{"compound": "tetragonal Ca2PdAu3Al4", "space_group": "P-4m2", "method": "r2SCAN", "permittivity at 633 nm (ε1)": -12, "permittivity at 633 nm (ε2)": 11}
{"compound": "tetragonal RuAsO4", "space_group": "I41md", "method": "r2SCAN", "permittivity at 633 nm (ε1)": 5.2, "permittivity at 633 nm (ε2)": 6.4}